DFT results

formula	space group	theory	VB1–VB2 splitting [eV]
In2ZrCl5F	I4mm	r²SCAN+rVV10	0.35
cesium rubidium gold iodide (CsRbAuI)	R3m	r²SCAN+rVV10	0.53
barium aluminum neptunium oxide (BaAlNpO6)	P312	r2SCAN	0.02
cesium lutetium sulfide (CsLuS2)	R-3m	r²SCAN+rVV10	0.00